DFT (r2SCAN) gives MgHf2Ir3 (P4/mmm) (remark: metallic, and in good metals electrons carry most of the heat) a B/G ratio of 2.22, a speed of longitudinal sound waves of 4.20 km/s, a transverse acoustic velocity of 2.23 km/s, a mean sound velocity vm of 2.49 km/s, a Debye temperature TD of 290 K and a minimum lattice thermal conductivity κ_min of 0.74 W m-1 K-1.

DFT (r2SCAN) predicts that Co2SnP (Pmmn) has a nearest-neighbour Co–P distance of 2.17 angstrom and a nearest-neighbour Co–Sn distance of 2.65 angstrom.

r2SCAN+U gives Ba2Ti6O13 (C2/m) an electron effective mass me* along the b direction of 2.8 m_e, an electron effective mass along a direction 4° from [100] of 11 m_e and a me* at 4° from the ab-plane normal of 21 m_e.

DFT (r2SCAN) gives Sr6Ag16N (Im-3m) a density of states at the Fermi energy of 0.30 per eV per atom.

r2SCAN+U predicts that CrTi2F9 (C2) has a ⟨V_Bader⟩(Cr) of 7.5 Å³, a ⟨V_Bader⟩(Ti) of 8.0 Å³ and a ⟨V_Bader⟩(F) of 15.5 Å³.

hybrid DFT (HSE06) predicts that K3PaPu3Se8 (R-3m) has a calculated energy band gap of 1.87 eV.

DFT (r2SCAN) gives Sc2Pd3Zn4 (C2/m) a bulk modulus K of 120 GPa.

hybrid DFT (HSE06) gives Sn3O2F2 (Pnma) a calculated min. direct gap of 3.01 eV, a calculated electronic band gap Eg with SOC included of 2.93 eV and a calculated smallest same-k valence-to-conduction gap with SOC of 2.99 eV.

r2SCAN+rVV10 predicts that C15H17NO3 (P21) has an E above hull of 255 meV atom⁻¹, a cohesive energy (E_coh) of 4.81 eV/atom and a density of 1.42 g/cm^3.

DFT (r2SCAN) gives Y4RuSb (C2/c) a density of states at the Fermi energy of 0.86 per eV per atom.

DFT (r2SCAN) predicts that NaAc(CO3)2 (Pmc21) has a ⟨V_Bader⟩(Na) of 8.6 Å³, a ⟨V_Bader⟩(Ac) of 20.4 Å³, a ⟨V_Bader⟩(C) of 3.4 Å³ and a ⟨V_Bader⟩(O) of 15.2 Å³.

DFT (r2SCAN) predicts that SrAgZnGa2 (I-4m2) has a Vzz at the Zn nucleus of -0.32 ×10²¹ V/m², a Zn quadrupolar asymmetry parameter ηQ of 0.00, a magnitude of the Zn quadrupole coupling constant of 0.952 MHz, a highest Zn NQR frequency of 0.286 MHz, a Vzz at the Ga nucleus of 1.71 ×10²¹ V/m² and a Ga quadrupolar asymmetry parameter ηQ of 0.68.

DFT (r2SCAN) predicts that NiGeAs4 (P2_1/c) has a nearest-neighbour Ni–As distance of 2.37 angstrom and a nearest-neighbour Ge–As distance of 2.58 angstrom.

r2SCAN+rVV10 predicts that NiSeCl (Pmmn) has an intraband plasma frequency of 2.51 eV, an rms Fermi velocity ⟨v_F²⟩^(1/2) of 3.72 ×10⁵ m/s, a ρ0λ product of 32.7 ×10⁻¹⁶ Ω m², a ħω_p,min of 1.44 eV, an ωp,max of 3.47 eV and a product of bulk resistivity and mean free path (ρ0λ) along the optimal axis of 22.3 ×10⁻¹⁶ Ω m².

DFT (r2SCAN) predicts that CaMg9Ag2 (I4_1/amd) has an intraband plasma frequency of 3.97 eV, an rms Fermi velocity ⟨v_F²⟩^(1/2) of 5.47 ×10⁵ m/s, a ρ0λ product of 18.5 ×10⁻¹⁶ Ω m², a ħω_p,min of 3.22 eV, an ωp,max of 4.30 eV and a product of bulk resistivity and mean free path (ρ0λ) along the optimal axis of 16.2 ×10⁻¹⁶ Ω m².

DFT (r2SCAN) gives Ba2Ca2Bi2S (I4/mmm) a r2SCAN band gap before spin-orbit correction of 0.82 eV.